According to r²SCAN, a (010) slab of monoclinic Au3In2Sn intermetallic (P2_1/m) (7.7 Å thick film) (remark: doubtful: it includes the strain energy of another functional's geometry) has a surface energy of 0.59 J/m².

At the HISS+SOC level, a (100) slab of orthorhombic CsGaH4 (cesium gallium hydride) (Pnma) (14.8 Å thick film) (remark: doubtful: it includes the strain energy of another functional's geometry) shows a surface energy of 0.13 J/m².

According to PET-MAD-S 1.6 (machine-learned potential), a (101) slab of tetragonal V4WIr5 intermetallic (P4/mmm) (10.8 Å thick film) (remark: doubtful: the cells may differ in a second way, such as a distortion that only some of them made, so their differences needn't come from the stated change) has a surface energy of 2.95 J/m².

At the PET-MAD-S 1.6 (machine-learned potential) level, the (11-20) surface of MgCd2Hg2Te5 (R3m) (9.2 Å film) shows a surface energy of 0.27 J/m².

According to GGA-PBEsol, L12 Fe3Ge (311) (6.5 Å thick film) has a surface energy of 2.31 J/m².

At the r²SCAN level, a (001) slab of monoclinic Ti5Nb2 intermetallic (C2/c) (8.0 Å thick film) shows a surface energy of 2.23 J/m².

According to OFR2, a (11-20) slab of rhombohedral YScPd4Sn2 intermetallic (R-3m) (6.9 Å thick film) (remark: doubtful: it includes the strain energy of another functional's geometry) has a surface energy of 1.21 J/m².

At the SevenNet-0 (machine-learned potential) level, trigonal Hf2CN4 (10-11) (P-3m1) (14.2 Å thick film) shows a surface energy of 0.84 J/m².

At the SCAN+rVV10 level, a (010) slab of orthorhombic GaO (gallium oxide) (Immm) (6.0 Å thick film) (remark: doubtful: it includes the strain energy of another functional's geometry) shows a surface energy of 0.78 J/m².

At the r²SCAN+rVV10 level, the (001) surface of OsSi2 (Cmce) (10.3 Å film) shows a surface energy of 2.47 J/m².

At the HSE06 level, the (001) surface of Pu2Pt (Pnma) (9.2 Å film) (remark: doubtful: it includes the strain energy of another functional's geometry) shows a surface energy of 0.79 J/m².

At the PET-OMat-S (machine-learned potential) level, a (110) slab of tetragonal WMo2Cr intermetallic (P4mm) (4.3 Å thick film) shows a surface energy of 2.75 J/m².

According to EAM (force field), the (100) surface of Fe2Pd3Ni (C2/m) (15.8 Å film) has a surface energy of 1.86 J/m².

At the HSE12 level, a (110) slab of monoclinic Zr3Nb2N5 (zirconium niobium nitride) (C2/m) (12.0 Å thick film) (remark: doubtful: it includes the strain energy of another functional's geometry) shows a surface energy of 2.32 J/m².

At the r²SCAN+SOC level, orthorhombic Ag3TeSe4 (110) (Pmn2_1) (11.0 Å thick film) (remark: doubtful: it includes the strain energy of another functional's geometry) shows a surface energy of 0.08 J/m².

At the PET-OMAD-S (machine-learned potential) level, a (001) slab of tetragonal Ag3Te2 (silver telluride) (P-42_1m) (5.1 Å thick film) shows a surface energy of 0.23 J/m².

At the HSE06 level, the (110) surface of RuIr5 (P4/mmm) (5.7 Å film) (remark: doubtful: it includes the strain energy of another functional's geometry) shows a surface energy of 3.48 J/m².

According to LDA, the (110) surface of ThNiSi (I41md) (5.7 Å film) (remark: doubtful: it includes the strain energy of another functional's geometry) has a surface energy of 1.74 J/m².

At the HSE06 level, a (11-20) slab of rhombohedral Sc2BiS (scandium bismuth sulfide) (R-3m) (5.7 Å thick film) (remark: doubtful: it includes the strain energy of another functional's geometry) shows a surface energy of 0.86 J/m².

At the HSE06 level, a (010) slab of triclinic Ta3W2Mo2 intermetallic (P-1) (17.9 Å thick film) (remark: doubtful: it includes the strain energy of another functional's geometry) shows a surface energy of 3.61 J/m².

At the HSE06 level, a (110) slab of tetragonal Pt5Pd3 intermetallic (P4/mmm) (7.8 Å thick film) (remark: doubtful: it includes the strain energy of another functional's geometry) shows a surface energy of 1.76 J/m².

At the vdW-DF3-opt1 level, a (100) slab of tetragonal SrAuZn3 intermetallic (I4mm) (6.4 Å thick film) (remark: doubtful: it includes the strain energy of another functional's geometry) shows a surface energy of 0.94 J/m².

At the GGA-PBEsol level, the (001) surface of GaAl2PAs2 (Immm) (11.3 Å film) shows a surface energy of 0.78 J/m².

At the HISS level, the (111) surface of Ti3Ga (Pm-3m) (11.5 Å film) (remark: doubtful: it includes the strain energy of another functional's geometry) shows a surface energy of 2.15 J/m².

At the GGA-PBEsol level, a (110) slab of cubic ScAgZn2 intermetallic (F-43m) (9.0 Å thick film) shows a surface energy of 1.32 J/m².

At the EAM (force field) level, a (001) slab of orthorhombic AgCu3 intermetallic (Imma) (14.7 Å thick film) shows a surface energy of 0.96 J/m².

At the GGA-PBEsol level, a (001) slab of monoclinic La2I5 (lanthanum iodide) (P2_1/m) (14.7 Å thick film) shows a surface energy of 0.10 J/m².

At the GGA-PBEsol level, pyrite-type ZnO2 (110) (8.6 Å thick film) shows a surface energy of 1.36 J/m².

At the r²SCAN+SOC level, a (110) slab of tetragonal Ir4Rh intermetallic (I4/m) (12.8 Å thick film) (remark: doubtful: it includes the strain energy of another functional's geometry) shows a surface energy of 3.31 J/m².

According to N12-SX, tetragonal Li2RaGeSe4 (100) (I-42m) (10.5 Å thick film) (remark: doubtful: it includes the strain energy of another functional's geometry) has a surface energy of 0.35 J/m².

At the PET-MAD-S 1.6 (machine-learned potential) level, the (100) surface of V7Ge (I4/mmm) (8.4 Å film) shows a surface energy of 2.54 J/m².

According to PBEsol+SOC, a (10-10) slab of hexagonal Ir5Co intermetallic (P-62m) (4.0 Å thick film) (remark: not the ground state) has a surface energy of 3.16 J/m².